{"compound": "HgPb3Se3Te", "space_group": "R3m", "method": "mBEEF", "E_form [eV/atom]": -0.34}
{"compound": "InGa3Al4P8", "space_group": "No. 160", "method": "hybrid DFT (HSE06)", "calculated E_g (direct) [eV]": 2.255}
{"compound": "SrRu2GeP", "space_group": "I4mm", "method": "PET-OMat-S (machine-learned potential)", "E_form [eV/atom]": -0.70}
{"compound": "KMgSb", "space_group": "No. 129", "method": "DFT (r2SCAN)", "lowest optical phonon frequency at Γ (imaginary shown as negative) [cm^-1]": 79.40, "average lattice thermal conductivity at 300 K [W/(m K)]": 3.784, "lattice thermal conductivity perpendicular to the c axis at 300 K [W/(m K)]": 4.899, "c-axis phonon thermal conductivity κ_ph at T = 300 K [W/(m K)]": 1.556, "κ_l,avg (300 K, no isotope scattering) [W/(m K)]": 3.853}
{"compound": "CdAlSbTe", "space_group": "No. 160", "method": "DFT (PBEsol)", "V/N [A^3/atom]": 31.4}
{"compound": "AgCuSn2", "space_group": "No. 123", "method": "DFT (LDA)", "N(E) within ~0.2 eV of E_F [states/eV per atom]": 0.333, "average Fermi velocity [10⁵ m/s]": 10.15}
{"compound": "OsHCl6", "space_group": "No. 12", "system": "at a pressure of 2 GPa", "method": "HSE06+D3(BJ)", "maximum spin magnetic moment on a single atom [Bohr magnetons]": 2.000}
{"compound": "MgV2Rh3", "space_group": "No. 123", "method": "PET-OMat-S (machine-learned potential)", "K_0 [GPa]": 152}